DFT results

formula, case, method, remark, result
a-Al2O3 with an OH site density of 7.2 sites/nm², "reaction [C2H3O2]* + HfCl4 → Cl* + [C2H3O2]HfCl3* at a full inhibitor layer of acetic acid (bound by AcOH + OH* → C2H3O2* + H2O; 5.4 per nm²), 1.11 nm² cell, gas at 10 Pa", transition-state theory on optB88-vdW//r2SCAN+rVV10, "not checked against measurements; one patch of a glass that a learned potential made; the product can fall back, so it assumes a further step that takes 1 s; the reference layer relaxed to a lower form; the slab has a lower form; with estimated vibrations", "log10(net TOF / s⁻¹) at 150 °C, without competing reactions -24.5; log10(net TOF / s⁻¹) at 250 °C, without competing reactions -19.8; log10(net TOF / s⁻¹) at 350 °C, without competing reactions -17.9"
amorphous Ta2O5 with 4.7 OH per nm², "reaction [C2H5O]* + HfCl4 → Cl* + [C2H5O]HfCl3 at a full inhibitor layer of ethanol (bound by EtOH + OH* → C2H5O* + H2O; 4.7 per nm²), 1.27 nm² cell, gas at 10 Pa", transition-state theory on optB88-vdW//r2SCAN+rVV10, "not checked against measurements; from a constrained structure, not a true saddle; in the adsorbed product the ligand only bridges to the surface; one patch of a glass that a learned potential made; the products lie above the transition state; the slab has a lower form; the top may be a constrained point on the way into the layer; with estimated vibrations", "log10(net TOF / s⁻¹) at 150 °C, without competing reactions 2.5; log10(net TOF / s⁻¹) at 250 °C, without competing reactions 1.9; log10(net TOF / s⁻¹) at 350 °C, without competing reactions 1.6"
a-TiO2 with an OH site density of 4.1 sites/nm², "reaction O-[C3H9Si]* + Ti(NMe2)4 → O-Ti(NMe2)3* + [C3H9Si]NMe2 (Ti(NMe2)4 = tetrakis(dimethylamido)titanium) at a full inhibitor layer of (dimethylamino)trimethylsilane (bound by SiMe3(NMe2) + H* → SiC3H9* + C2H7N; 3.4 per nm²), 1.46 nm² cell, gas at 10 Pa", transition-state theory on HSE06-D3(BJ)//r2SCAN+rVV10, not checked against measurements; an unconfirmed saddle; one patch of a glass that a learned potential made; the separated products may be too high; with estimated vibrations, "log10(net TOF / s⁻¹) at 150 °C, without competing reactions -29.2; log10(net TOF / s⁻¹) at 250 °C, without competing reactions -25.0; log10(net TOF / s⁻¹) at 350 °C, without competing reactions -22.1"
a-SiO2 with an OH site density of 4.1 sites/nm², "reaction [C4H10O3P]* + Ru(PhEt)(Et-chd) → [C4H10O3P]Ru(PhEt)* + Et-chd (Ru(PhEt)(Et-chd) = (1-ethyl-1,4-cyclohexadiene)(ethylbenzene)ruthenium) at a full inhibitor layer of butylphosphonic acid (bound by BuPO3H2 + OH* → PC4H10O3* + H2O; 3.4 per nm²), less one molecule per cell,, 1.45 nm² cell, gas at 10 Pa", transition-state theory on rev-vdW-DF2//r2SCAN+rVV10, "not checked against measurements; a spectator ligand has slipped on or left its metal; from a constrained structure, not a true saddle; one patch of a glass that a learned potential made; the constraint may raise the top; the products lie above the transition state; the separated products may be too high; the slab has a lower form; with estimated vibrations", "log10(net TOF / s⁻¹) at 150 °C, without competing reactions -25.5; log10(net TOF / s⁻¹) at 250 °C, without competing reactions -20.6; log10(net TOF / s⁻¹) at 350 °C, without competing reactions -17.6"
clean (110) facet of W, "reaction [C4H10O3P]H* + HfCl4 → [C4H10O3P]HfCl3* + HCl at a full inhibitor layer of butylphosphonic acid (bound by BuPO3H2 → PC4H10O3* + ½ H2; 5.4 per nm²), 1.48 nm² cell, gas at 10 Pa", transition-state theory on r2SCAN+rVV10, "not checked against measurements; from a constrained structure, not a true saddle; the final products' energy is unknown; with estimated vibrations", "log10(net TOF / s⁻¹) at 150 °C, without competing reactions -33.0; log10(net TOF / s⁻¹) at 250 °C, without competing reactions -26.9; log10(net TOF / s⁻¹) at 350 °C, without competing reactions -22.7"
clean (110) facet of Mo, "reaction [C5H13O2Si]* + Mo(CO)6 → [C5H13O2Si]Mo(CO)5* + CO at a full inhibitor layer of trimethoxy(propyl)silane (bound by Si(nPr)(OMe)3 → SiC5H13O2* + CH2O* + ½ H2; 2.0 per nm²), 1.54 nm² cell, gas at 10 Pa", transition-state theory on optB88-vdW//r2SCAN+rVV10, "not checked against measurements; from a constrained structure, not a true saddle; the top may be a constrained point on the way into the layer; with estimated vibrations", "log10(net TOF / s⁻¹) at 150 °C, without competing reactions -5.4; log10(net TOF / s⁻¹) at 250 °C, without competing reactions -5.3; log10(net TOF / s⁻¹) at 350 °C, without competing reactions -4.7"
clean (0001) facet of Ru, "reaction RuO4 → RuO3* + O* at a full inhibitor layer of trimethoxy(propyl)silane (bound by Si(nPr)(OMe)3 → SiC6H15O3* + ½ H2; 1.9 per nm²), less one molecule per cell,, 1.57 nm² cell, gas at 10 Pa", transition-state theory on rev-vdW-DF2//r2SCAN+rVV10, not checked against measurements; an unconfirmed saddle; its electronic state is in doubt; with estimated vibrations, "log10(net TOF / s⁻¹) at 150 °C, without competing reactions 4.3; log10(net TOF / s⁻¹) at 250 °C, without competing reactions 4.3; log10(net TOF / s⁻¹) at 350 °C, without competing reactions 4.2"
amorphous Si3N4 with 4.3 NH2 and 4.3 NH per nm², "reaction NH2* + OctSH → C8H17S* + NH3 (OctSH = 1-octanethiol), 2.33 nm² cell, gas at 10 Pa", transition-state theory on optB88-vdW//r2SCAN+rVV10, r2SCAN+rVV10 missed its lab check on sticking probabilities; its edge-sharing tetrahedra may be unusually reactive; one patch of a glass that a learned potential made; the slab has a lower form, "log10(net TOF / s⁻¹) at 150 °C, without competing reactions -3.2; log10(net TOF / s⁻¹) at 250 °C, without competing reactions -3.3; log10(net TOF / s⁻¹) at 350 °C, without competing reactions -3.3; log10(net TOF / s⁻¹) at 450 °C, without competing reactions -3.3"